First-principles data

## hydroxylated α-Al2O3(1-102) surface with 4.1 terminal and 4.1 bridging OH groups per nm², surface Al atom (bonded to 5 O, and to Cl of the adsorbate; 1.7 Å below the adsorbate-free surface's top heavy atom; one of 2 alike) beside the adsorbed product of the step O-H* + HfCl4 → O-HfCl3* + HCl, areal coverage of 0.82 per square nanometer
PBEsol ΔSCF on r²SCAN+rVV10 geometries results
remark: its lab check passed, but had no case like this; the product may have lower forms
Al 2p3/2 chemical shift referenced to the substrate's own Al 2p3/2 line: 0.14 eV